product complex of the gas-phase reaction Si(CH3)3(N(CH3)2) + B(OH)(OSiH3)2 → Si(CH3)3(OB(OSiH3)2) + HN(CH3)2, singlet; second reactant: a molecular model of boron's hydroxyl; surface modeled: silica; PBE0-D3(BJ)//ωB97X-D3(BJ) (remark: not checked against measurements); relative enthalpy ΔH at 298 K (isolated reactants taken as zero): -115.3 kJ/mol
Y replacing Zr in the TiN(001)/m-ZrO2(010)/TiN(001) stack with 5.5 additional O per square nanometre, 2.9 Å from the electrode's outer plane at interface 1, at a site bonded to 7 O, 9.2×10¹³ per cm²; hybrid DFT (HSE06) (remark: one site in one model; a hybrid's energy for a metal is a doubtful reference; not checked against measurements); formation energy at the electrode's Fermi level (against hcp Y and hcp Zr): -0.25 eV
W(110), with half a layer of O in threefold hollows (2×1), reaction Hf(NEtMe)4 → Hf(NEtMe)3* + NEtMe* (Hf(NEtMe)4 = tetrakis(ethylmethylamido)hafnium), 1.13 nm² cell; optB88-vdW//r2SCAN+rVV10 (remark: r2SCAN+rVV10 missed its lab check on barriers; crowded by its periodic images); barrier height measured from the adsorbed state: 0.11 eV; saddle-point energy relative to the isolated reactants: -2.37 eV
silicon-doped R3m InGaZnO4 with a dopant concentration of 1.4×10²¹ cm⁻³ (11.1% of the indium sites), crystal with Ga and Zn in separate layers, periodic array of neutral dopants, at the undoped r2SCAN lattice, no spin-orbit coupling; DFT (r2SCAN) (remark: not checked against measurements); energy shift of the top of the valence band on doping, with the cores of the host atoms lined up: 0.020 eV; valence-band-edge spectral weight after doping: 96 %; silicon character of the valence band edge: 0.0 %; EC(doped) − EC(undoped) with the host cores aligned: -0.116 eV; CBM spectral weight: 98 %; fraction of the conduction band edge state on silicon: 1.6 %
bare TiN(100), ordered monolayer of the carboxylic acid C9H18O2 (R-COOH → RCOO* + ½ H2, R = octyl), 4.48 molecules per nm², 2 per cell; optB88-vdW on rev-vdW-DF2 geometries (remark: not checked against measurements; noisy by about 0.05 eV); φ (uncoated substrate): 3.18 eV
amorphous oxide of In and Ga in the atomic ratio 1:1, In atom (neighbours O at 2.07, 2.08, 2.16 and 2.27 Å; H at 1.89 Å; nearest metal Ga at 2.95 Å; 1.89 Å from the defect) at interstitial H (charge -1; as H on metal; nearest metals In at 1.9 Å, In at 2.0 Å, Ga at 2.6 Å, In at 2.9 Å and Ga at 3.4 Å); DFT (r2SCAN) (remark: such values missed their lab check, which had only other elements; a learned potential made the glass; usually not the lowest form at this charge; includes a lasting rearrangement of the glass); C_Q(¹¹⁵In): 209 MHz; ηQ: 0.88
non-crystalline SiO2, reaction Si-O + CH3OH → Si-OCH3 + H-O of one molecule with one Si-O bond, mean over 3 typical bonds; r2SCAN on r2SCAN+rVV10 geometries (remark: barely checked against measurements; a learned potential made the glass; probably about 0.2 eV too low, to judge by coupled cluster on molecules); ETS (vs. free gas + empty glass): 1.67 eV; reaction barrier measured from the molecule's most stable state beside the bond: 1.56 eV
Si–Si bond rupture on H₂O attack in aqueous medium (silicon represented by the cluster Si(SiH3)2(OH)–SiH3), 4 further explicit waters, in pure water, associative path; PBE0-D3(BJ)/SMD//B3LYP-D4 (remark: this method missed its lab check); complexation free energy at 25 °C (reactant complex minus separated reactants): 14.6 kJ/mol; G_rel of the 1st TS (Si–O formation with 2-fold H transfer, 25 °C, separated reactants as reference): 88.4 kJ/mol; Gibbs free energy of the first intermediate (adduct) relative to the separated reactants at 25 °C: 86.9 kJ/mol; relative Gibbs energy of the adduct INT2 (25 °C, separated reactants as zero): 98.2 kJ/mol; Gibbs energy of the third transition state relative to the separated reactants (Si-Si breaks and H transfer, 25 °C): 101.7 kJ/mol; free energy of the third intermediate, with the bond cleaved and a new group attached to the centre, with respect to the isolated reactants at 25 °C: 91.7 kJ/mol
reaction Ru(CH2CHCHCH2)(PhEt)(g) + 24 O3(g) → Ru(s) + 12 CO2(g) + 8 H2(g) + 24 O2(g), PhEt: ethylbenzene; rev-vdW-DF2 (remark: this method missed its lab check, putting depositions too far uphill); electronic energy change of the reaction, ΔE: -78.99 eV; reaction free energy at 200 °C with each gas at 1 bar: -92.27 eV; reaction free energy at 300 °C with each gas at 1 bar: -94.83 eV; reaction free energy at 400 °C with each gas at 1 bar: -97.36 eV
short-circuited capacitor of tetragonal P4mm KNbO3(001) with Ni-terminated NiAl(001) electrodes, 17 cation planes thick, ending in NbO2, CsCl-type NiAl strained to fit the film, abrupt single-domain model, planes counted from the interface that the polarization points away from; r2SCAN+rVV10 (remark: not checked against measurements); out-of-plane polar cation–anion displacement in cation layer 1: 0.09 Å; out-of-plane polar cation–anion displacement in cation layer 2: 0.10 Å; out-of-plane polar cation–anion displacement in cation layer 3: 0.14 Å; out-of-plane polar cation–anion displacement in cation layer 4: 0.09 Å; out-of-plane polar cation–anion displacement in cation layer 5: 0.14 Å; out-of-plane polar cation–anion displacement in cation layer 6: 0.08 Å
gas-phase addition of SiH4 to WOCl4 to form W(SiH3)(OH)Cl4; ωB97M-V//ωB97X-D3(BJ) (remark: not checked against measurements); activation enthalpy ΔH‡ at 298 K for the singlet pathway from isolated reactants: 203.2 kJ/mol
initially bare amorphous InGaZnO4, after replacing 1.7 O per nm² by 2 Cl each, reaction O(surface) + Cl2(g) → 2 Cl(surface) + 1/2 O2(g), 1.16 nm² cell; HSE06//r2SCAN+rVV10 (remark: not checked against measurements; one patch of a glass that a learned potential made); mean reaction energy between zero coverage and this coverage: -1.99 eV
pair of neutral Be and Ge atoms in vacuum, lowest electronic state found, the interaction energy over the bare nuclei's repulsion; scalar-relativistic r2SCAN (remark: not checked against measurements); screening function at an interatomic distance of 0.35 Å: 0.140; screening function at an interatomic distance of 0.4 Å: 0.116; screening function at an interatomic distance of 0.45 Å: 0.0972; screening function at an interatomic distance of 0.5 Å: 0.0805; screening function at an interatomic distance of 0.6 Å: 0.0546; screening function at an interatomic distance of 0.7 Å: 0.0376
the Pt adatom on Si-terminated I4/mmm Pt2Si(110), ideal cut, lowest-energy termination; RPBE (remark: not checked against measurements); E_f,eff (300 °C, stoichiometric bulk reference): 0.59 eV
gaseous InCl3(AsH3), name: (arsine)trichloroindium; ωB97X-D3(BJ); center–ligand internuclear distance R(In–Cl): 2.317 Å; distance between In and As: 2.706 Å; smallest As–In–Cl bond angle: 98 °; maximum As-In-Cl angle: 99 °; bond angle ∠(Cl–In–Cl): 118 °
hydroxyl-terminated anatase TiO2(001) (4.7 μ1-OH nm⁻²) after HCl adsorption at 0.8 nm⁻², 1.28 nm² cell; r2SCAN+rVV10 (remark: a rebuilt layer, which a real surface needn't reach); average Bader charge, before surface modification, on surface O atoms that receive 1 added H: -1.09 e; q_O from Bader analysis, averaged over surface O with 1 bonded added H, after modification: -1.21 e; initial mean bond distance to back-bonded Ti neighbours, intact bonds, for surface O that takes up 1 added H: 1.799 Å; mean interatomic distance along intact O–Ti back bonds in the modified surface, for surface O binding 1 added H: 1.872 Å
hydroxylated alpha-phase Al2O3 (0001) with 15.3 × 10¹⁴ bridging OH groups per cm², surface O atom (bonded to H and 2 Al, and to Hf of the adsorbate; donating 2 H bonds to O; level with the adsorbate-free surface's top heavy atom; one of 3 alike) beside intact adsorbed HfF4, coverage 0.73 per nm²; r2SCAN on r2SCAN+rVV10 geometries; ground-state partial charge on O from Bader analysis: -1.50 e; Bader charge of O with the core hole (hole charge included): -0.92 e; difference between the highest and lowest initial-state O 1s shifts of like atoms: 0.06 eV
hydroxylated monoclinic ZrO2(-111) with 4.5 bridging OH nm⁻², reaction [C4H10O3P]H* + MoO2Cl2 → [C4H10O3P]MoOCl2(OH)* at a full inhibitor layer of butylphosphonic acid (bound by BuPO3H2 + OH* → PC4H10O3* + H2O; 4.5 per nm²), less one molecule per cell,, 1.33 nm² cell; optB88-vdW//r2SCAN+rVV10 (remark: not checked against measurements; a chelated product may be lower; the reference layer relaxed to a lower form); reaction energy before product desorption, relative to the separated reactants: -0.30 eV
amorphous In-Ga-Zn oxide (In:Ga:Zn = 1:1:2), O atom (bonded to 1 In and 2 Zn at 1.92 to 2.11 Å), defect-free, quenched sample 4; r2SCAN with semicore states (remark: such values missed their lab check; a learned potential made the glass); ¹⁷O C_Q: -1.51 MHz
Ruddlesden-Popper Sr4Ti3O10 with 1 Al_Ti + 1 Nb_Ti in a supercell of 2 formula units, lowest arrangement found, stress-free, space group Cmmm; DD-PBE0 on r2SCAN+rVV10 geometries (remark: not checked against measurements); computed E_gap: 3.65 eV
a 3-layer stack of WSi2N4 in AbBcBbA BcCaCcB AbBcBbA stacking, sites lettered from the bottom, anions in capitals; DFT (LDA) (remark: not checked against measurements); in-plane lattice constant held at the single-layer value: 2.885 Å; electrostatic potential step Δφ across the slab (vacuum above minus below): 0.0 mV; out-of-plane polarization P_2D (positive upward): 0.000 pC/m
amorphous Ga2O3 (a-Ga2O3), Ga atom (bonded to 4 O and 1 H; to 5 O without the defect; 2.01 Å from the defect) at an O vacancy holding one H (charge +1; as H on metal; the missing O was bonded to 3 Ga; nearest metals Ga at 1.7 Å, Ga at 2.0 Å, Ga at 2.0 Å, Ga at 2.9 Å and Ga at 3.1 Å); HSE06 on r2SCAN geometries (remark: such values missed their lab check; a learned potential made the glass); nuclear quadrupole coupling constant C_Q of ⁷¹Ga: 14.4 MHz
gas-phase dissociation PH(NMe2)⁺ → P(NMe2)⁺ + H; ωB97M-V//ωB97X-D3(BJ) (remark: not checked against measurements); dissociation energy D_0: 3.34 eV
AlN, point defect Ge_{N}, charge +2, spin 3/2, about C3v symmetry, nucleus: Al with 4 N at 1.86 to 1.90 Å, 4.9 Å from the atom with the most spin, mean of 6 alike; hybrid DFT (HSE06); quadrupole coupling constant CQ(²⁷Al): -3.79 MHz; quadrupolar asymmetry parameter ηQ: 0.52; local spin population from Voronoi analysis: 0.006 electrons; atomic p spin population ρp (PAW sphere): 0.003 electrons; atomic d spin population ρd (PAW sphere): 0.002 electrons
adsorbed SiClF2 on the Si-terminated (011) facet of PtSi (axes chosen so that b < a < c); r2SCAN+rVV10//rev-vdW-DF2 (remark: the same calculation in rev-vdW-DF2 missed its lab check); ΔE_form (ref. HF(g), SiH4(g), HCl(g), H2(g)): -4.61 eV
dissociation of MgI(NH2) into Mg(NH2) and I in the gas phase; PBE0-D3(BJ)//ωB97X-D3(BJ) (remark: not checked against measurements); bond dissociation energy D_0: 3.45 eV
zinc-blende Ge0.5Si0.5 (space group F-43m, no. 216), point defect Nb_{Si}, ordered model, charge -1, 2 unpaired electrons; DFT (r2SCAN); radial distance R of the 4 nearest Ge atoms from Nb: 2.53 Å; spring constant along the Nb–Ge axis for each of the 4 nearest Ge atoms: 9.3 eV/Å²
decomposition of chemisorbed or physisorbed CH3CHNCH3 to surface-bound CH3CNCH3 and H on Al/Ir-terminated IrAl(110); harmonic transition-state theory on r2SCAN+rVV10//rev-vdW-DF2 (remark: the same calculation in rev-vdW-DF2 missed its lab check on barriers); log10(k1/s⁻¹), forward step, T = 200 °C: 10.1; log10(k1/s⁻¹), forward step, T = 300 °C: 10.7; log10(k1/s⁻¹), forward step, T = 400 °C: 11.2; log10 of the reverse rate coefficient in s⁻¹ per surface site at 300 °C, for unit coverages of the reacting species: 1.8; base-10 logarithm of the reactive sticking coefficient at 300 °C: 0.0
gas-phase reaction IrCl(PF3)2 + SiH4 → IrH(PF3)2 + SiH3Cl; ωB97M-V//PBE0-D3(BJ) (remark: not checked against measurements); heat of reaction at 298 K (ΔH, negative if exothermic): 35.3 kJ/mol; reaction free energy at 298 K and 1 bar: 25 kJ/mol; reaction free energy at 500 K and 1 bar: 18 kJ/mol; reaction free energy at 700 K and 1 bar: 10 kJ/mol
aqueous-phase Si–C scission by HF2⁻ in the SiF3-CH(SiH3)2 cluster model of SiC or SiCO, 3 further explicit waters, etchant at 1 mol/L, associative path; ωB97M-V/SMD//B3LYP-D4 (remark: this method missed its lab check); electronic energy ΔE of the product complex referenced to the free reactants: -196.0 kJ/mol
gaseous diethylzinc (ZnEt2), C atom (bonded to 3 H and C; one of 2 alike), isolated molecule; HSE06 ΔSCF on r2SCAN+rVV10 geometries (remark: its lab check passed, but lacked some of these elements); C 1s binding energy (referenced to the vacuum level, calibrated to one measured line): 290.37 eV; EB(C 1s) − EB(C 1s of C bonded to 4 H in gas-phase CH4): -0.47 eV
InAs, point defect Hf_{In}, charge +1, no free-carrier scattering, 1e20 defects/cm³; HSE06 (partly with r2SCAN force constants) + T-matrix and Boltzmann transport (remark: the same calculation in r2SCAN missed its lab check on dopants that give free carriers; the defect's scattering is probably a little low); relative lowering of the 300 K lattice thermal conductivity: 36 %; added lattice thermal resistivity Δ(1/κL) at 300 K: 21 m K/kW